Simulation summary

At the r2SCAN with a full core hole level, an O atom (of a hydroxyl; neighbours Ga at 1.89 Å (which has 4 O), Ga at 1.89 Å (4 O); H at 1.005 Å; 1.0 Å from the defect) at interstitial H (charge +1; as a hydroxyl; nearest metals Ga at 2.4 Å, Zn at 2.6 Å, Ga at 2.6 Å, Ga at 3.1 Å and Zn at 3.1 Å) in amorphous InGaZnO4 (smeared by 1 eV, energy axis anchored to the peak position measured for ZnO) (remark: such values missed their lab check; a learned potential made the glass) shows a X-ray absorption onset E_onset at the O K edge (0.25 Mb criterion) of 534.40 eV, a normalized first moment of the O K-edge XAS spectrum over 528–548 eV of 539.75 eV, an O K-edge XANES peak energy (peak 1 of 2) of 536.4 eV and an O K-edge NEXAFS peak energy (2nd peak out of 2) of 539.6 eV.